## niobium dioxide (NbO2) (space group No. 14)
r2SCAN+D4 results
calculated bandgap: 0.68 eV
experimental value: NbO2 (I41/a): band gap = 0.88 eV

## SrYb (space group Fd-3m)
DFT (r2SCAN) results
ΔHf: 0.10 eV/atom

## MgLa2SiS6 (space group No. 14)
DFT (PBE) results
magnetic moment per atom: 0.00 μB/atom

## RbBiFe2O5 (space group P2/c)
r2SCAN+U results
ΔHf: -1.66 eV/atom

## RuReLa2Si2 (space group No. 115)
DFT (r2SCAN) results
calculated bandgap: 0.00 eV

## ScRe3OsSi2 (space group Amm2)
DFT (PBEsol) results
calculated bandgap: 0.00 eV

## WTa2B5 (space group No. 63)
DFT (PBE) results
calculated bandgap: 0.00 eV

## Cs2PdF7 (space group I4/mmm)
DFT (r2SCAN) results
largest atomic magnetic moment: 0.88 Bohr magnetons
magnetisation μ0M: 0.06 T

## NbTaTi (space group No. 62)
DFT (r2SCAN) results
ΔHf: 0.04 eV/atom

## Ta2Se (space group P4/nmm)
vdW-DF-cx results
crystallographic density Dx: 13.20 g cm⁻³
energy relative to the most stable decomposition products: -10 meV/atom
N(EF): 0.65 per eV per atom

## SrBC2Br (space group P21)
DFT (r2SCAN) results
modulus of elasticity in shear: 52 GPa
modulus of elasticity: 128 GPa

## MoAlO4 (space group No. 12)
r2SCAN+U results
crystallographic density Dx: 5.26 g cm⁻³

## Os7Si (space group P-6m2)
DFT (r2SCAN) results
ΔHf: 0.15 eV/atom

## AgYO2 (space group No. 166)
DFT (r2SCAN) results
ΔHf: -2.49 eV/atom

## GaAuCl4 (space group No. 12)
hybrid DFT (HSE06) results
calculated direct gap Eg^dir: 4.11 eV

## AgFePdF6 (space group P312)
r2SCAN+U results
crystallographic density Dx: 4.91 g cm⁻³
energy relative to the most stable decomposition products: 37 meV/atom